DFT results

2H ε-gallium monoselenide | HSE06 hybrid DFT | computed E_g^dir 1.64 eV; vs measured: smallest direct gap = 2.13 eV (ε, single crystal, 4.2 K, magneto-optical absorption)